Calculated properties

r²SCAN run on Y2CuZn intermetallic (P4/mmm, tetragonal) finished: absorptive part of the interband relative permittivity at 0.5 eV = 78, absorptive part of the interband relative permittivity at 0.75 eV = 27, absorptive part of the interband relative permittivity at 1 eV = 23, absorptive part of the interband relative permittivity at 1.25 eV = 17, absorptive part of the interband relative permittivity at 1.5 eV = 12, absorptive part of the interband relative permittivity at 2 eV = 12
r²SCAN run on Ba2Ru2Ge2N (C2/m, monoclinic) finished: absorptive part of the interband relative permittivity at 3 eV = 9.8, absorptive part of the interband relative permittivity at 5 eV = 5.4
r²SCAN+rVV10 shifted to the HSE06 gap run on C18H22Br4Hg2S2 (P-1, triclinic) finished: index of refraction at 589 nm along a principal axis tilted 39° from b = 1.80, refractive index (589 nm, 40° from c) = 1.99, n (λ = 589 nm, E at 33° to a) = 2.04
r²SCAN run on magnesium iridium fluoride MgIrF6 (P312, trigonal) finished: magnetization M = 0.00 μB/atom
r²SCAN run on TiNi2Ir intermetallic (P4/mmm, tetragonal) finished: N(EF) with SOC = 0.54 per eV per atom, atomisation energy per atom including spin-orbit effects = 5.63 eV atom⁻¹
r²SCAN run on lithium plutonium oxide Li8PuO6 (R-3, rhombohedral) finished: Pu-site μ_spin magnitude (incl. SOC) = 3.40 μ_B, total spin moment (SOC included) = 3.85 μB per formula unit
r²SCAN run on calcium copper phosphide CaCu2P4 (Fddd, orthorhombic) finished: calcium 3d density of states at the Fermi energy per eV per calcium atom = 0.089, copper 3d density of states at the Fermi energy per eV per copper atom = 0.060, phosphorus 3p density of states at the Fermi energy per eV per phosphorus atom = 0.14
r²SCAN run on YZrPd4Al2 intermetallic (P-6m2, hexagonal) finished: Al 3p electron count per atom (filled states) = 2.2, band center ε_3p − EF of occupied Al states = -2.98 eV
r²SCAN run on Ca3Ag2Al7 intermetallic (R-3m, rhombohedral) finished: color coordinate L* = 82, a* = 0.00, color parameter b* = 1, chroma C* = 1
r²SCAN run on CsGaSiO4 (P63, hexagonal) finished: formation energy from the elements = -2.54 eV atom⁻¹
r²SCAN+U+rVV10 run on Na6MnI2Br6 (Fm-3m, cubic) finished: E_above_hull = 33 meV per atom, volumetric mass density = 3.50 g cm⁻³, formation enthalpy with spin-orbit coupling = -1.570 eV atom⁻¹
r²SCAN with spin–orbit coupling run on K2MoO3(SeO3) (P21/c, monoclinic) finished: Eg (r2SCAN+SOC) = 3.79 eV
r²SCAN+rVV10 run on YInBi intermetallic (I4/mmm, tetragonal) finished: ε′(633 nm) = -6.1, imaginary permittivity ε″ at 633 nm = 22
r²SCAN run on Sc3Cu2Ga4 intermetallic (C2/m, monoclinic) finished: bandwidth of hyperbolic dispersion = 0.00 eV, mean ε2 over 800–2500 nm (interband only, no Drude term) = 32
r²SCAN run on MgRhPtGa (F-43m) finished: shortest Mg–Pt distance = 2.65 Å, shortest Mg–Rh distance = 2.65 Å, shortest Rh–Ga distance = 2.65 Å
r²SCAN run on Rh5CuZn6 intermetallic (Immm, orthorhombic) finished: product of resistivity and electron mean free path along the least favourable axis = 13.5 ×10⁻¹⁶ Ω m²